r2SCAN with HSE06 band edges predicts that Mg2Y on β-Ga2O3(010) (remark: this method failed its lab check) has an n-SBH of 0.30 eV and a p-SBH of 3.89 eV.
r2SCAN+rVV10 predicts that a Mo(110) contact to PtS2 monolayer has a work of separation without relaxation of 2.280 J/m^2, an equilibrium interlayer distance deq of 2.186 Å, a work function Φ of the contact of 4.796 eV and a VL shift on addition of the two-dimensional layer of 0.555 eV.
r2SCAN with HSE06 band edges predicts that NiSi/HfO2 (remark: a learned potential made the glass; doubtful) has a p-SBH of 3.875 eV.
r2SCAN+rVV10 with HSE06 band edges gives cubic SrPd2(111)/rhombohedral RhF3(01-12) (remark: this method failed a lab check: a barrier's change between two metals on one substrate) an n-SBH of 1.66 eV and a p-SBH of 1.54 eV.
r2SCAN+rVV10 predicts that cubic BP(110) with a Cu3Au-type NbIr3(110) overlayer has a shortest interfacial contact distance of 2.08 Å and an interfacial dipole shift of -0.83 eV.
r2SCAN+rVV10 predicts that R-3c Cr2O3(0001) on P63/mmc MnTe(0001) has an ideal work of separation of 0.44 J/m^2, a shortest interfacial contact distance of 2.79 Å and an interfacial dipole shift of -0.71 eV.
r2SCAN+rVV10 gives Mo(110) in contact with La2SiO5(100) (remark: this method failed a lab check: a work of adhesion's change between two substrates) an ideal work of separation of 1.37 J/m^2, a work of adhesion (limited to the metal's work of cohesion) of 1.37 J/m^2 and a Young–Dupré contact angle of 126 degrees.
r2SCAN+rVV10 with HSE06 band edges predicts that Au(001) in contact with CeO2(111) has an n-SBH of 0.95 eV.